According to MS2, tetragonal LiAlTe2 (space group I-42d, no. 122) (remark: doubtful: it includes the strain energy of another functional's geometry) has a heat of formation of -0.78 eV atom⁻¹.
According to DFT (LDA), orthorhombic PbGeSe2 (space group Pmn21, no. 31) has a heat of formation of -0.34 eV atom⁻¹.
According to DFT (LDA), hexagonal In2S3 (space group P61, no. 169) (remark: doubtful: it includes the strain energy of another functional's geometry) has a heat of formation of -0.63 eV atom⁻¹. Experiment gives In2S3 (I41/amd) a formation enthalpy of -355.6 kJ/mol (298 K).
At the vdW-DF-cx level, monoclinic W2Se3Te (space group C2/m, no. 12) (remark: doubtful: it includes the strain energy of another functional's geometry) shows a heat of formation of -0.36 eV atom⁻¹.
At the DFT-PBEsol level, monoclinic Na4Mg4Sb3P (space group Cm, no. 8) shows a heat of formation of -0.35 eV atom⁻¹.
According to MACE-MPA-0 (machine-learned potential), tetragonal SnCO4 (space group I-4, no. 82) has a heat of formation of -1.35 eV atom⁻¹.
According to PET-OMAD-S (machine-learned potential), a freestanding sheet of NbWTe3S has a heat of formation of -0.43 eV atom⁻¹.
At the DFT-PBEsol level, ScAlO3 (space group C2/m) (remark: doubtful: it includes the strain energy of another functional's geometry) shows a heat of formation of -3.28 eV atom⁻¹.
According to DFT-r2SCAN, trigonal InAl2As2Sb (space group P3m1, no. 156) has a heat of formation of -0.38 eV atom⁻¹.
According to SevenNet-0 (machine-learned potential), hexagonal TaVN2 (space group P-6m2, no. 187) has a heat of formation of -0.91 eV atom⁻¹.
According to DFT-PBE, NaBiTi2O6 (space group C2/m) has a heat of formation of -2.43 eV atom⁻¹.
According to MACE-MPA-0+D3(BJ) (machine-learned potential), monoclinic ScYO3 (space group C2/m, no. 12) has a heat of formation of -3.70 eV atom⁻¹.
According to rev-vdW-DF2, trigonal ZrSSe (space group P3m1, no. 156) has a heat of formation of -1.56 eV atom⁻¹.
According to PET-MAD-S 1.6 (machine-learned potential), monoclinic In2Ga3As2N3 (space group C2, no. 5) has a heat of formation of -0.26 eV atom⁻¹.
At the LAK level, CoAu3 (space group Pm-3m) (remark: not the ground state; doubtful: it includes the strain energy of another functional's geometry) shows a heat of formation of 0.24 eV atom⁻¹.
According to MACE-MPA-0+D3(BJ) (machine-learned potential), monoclinic AgP2 (space group P21/c, no. 14) has a heat of formation of -0.02 eV atom⁻¹. As measured, it has a formation enthalpy of -0.15 eV/atom (298.15 K).
At the DFT-PBE level, orthorhombic Pd4Au3Ag2In3 (space group Imm2, no. 44) shows a heat of formation of -0.30 eV atom⁻¹.
At the rev-vdW-DF2 level, α-NaHg (remark: doubtful: it includes the strain energy of another functional's geometry) shows a heat of formation of -0.26 eV atom⁻¹. Measurements on it find a formation enthalpy of -43 kJ/mol (298 K).
According to PBE+D3(BJ), α-Bi2Te3 has a heat of formation of -0.23 eV atom⁻¹. As measured, it has a formation enthalpy of -77.4 kJ/mol (298 K).
At the SevenNet-0 (machine-learned potential) level, orthorhombic TaNbN2 (space group Amm2, no. 38) shows a heat of formation of -1.02 eV atom⁻¹.
At the vdW-DF-C09 level, monoclinic Hf2ZrTiS8 (space group P2/m, no. 10) (remark: doubtful: it includes the strain energy of another functional's geometry) shows a heat of formation of -1.78 eV atom⁻¹.
According to r2SCAN+D3(BJ), monoclinic Cd2Sn2AsP3 (space group C2, no. 5) (remark: doubtful: it includes the strain energy of another functional's geometry) has a heat of formation of -0.16 eV atom⁻¹.
According to TPSS, triclinic TaVTeSe7 (space group P1, no. 1) (remark: doubtful: it includes the strain energy of another functional's geometry) has a heat of formation of -0.45 eV atom⁻¹.
At the DFT-r2SCAN level, Zn2InAl3O8 (space group Cm) (remark: doubtful: it includes the strain energy of another functional's geometry) shows a heat of formation of -2.49 eV atom⁻¹.
According to DFT-PBE, trigonal GeSiCSn (space group P3m1, no. 156) has a heat of formation of 0.42 eV atom⁻¹.
At the DFT-PBE level, a freestanding sheet of rhombohedral SnHfO3 (space group R-3, no. 148) (1L) (remark: doubtful: it includes the strain energy of another functional's geometry) shows a heat of formation of -2.58 eV atom⁻¹.
At the DFT-r2SCAN level, rhombohedral La4HfZr3O14 (space group R-3m, no. 166) shows a heat of formation of -3.82 eV atom⁻¹.
According to DFT-PBEsol, a freestanding sheet of Sc6Se3TeS5 has a heat of formation of -1.72 eV atom⁻¹.
According to DFT-PBEsol, monoclinic Cd2Zn8S8TeSe (space group Pm, no. 6) has a heat of formation of -0.68 eV atom⁻¹.
According to PET-OMAD-S (machine-learned potential), Ge4TeSe3 (space group R3m) has a heat of formation of -0.19 eV atom⁻¹.
According to PBE+D2, trigonal GaBNSb (space group P3m1, no. 156) (remark: doubtful: it includes the strain energy of another functional's geometry) has a heat of formation of 0.07 eV atom⁻¹.
At the PET-OMAD-S (machine-learned potential) level, Cs2PbSnCl6 (space group P4/mmm) shows a heat of formation of -1.51 eV atom⁻¹.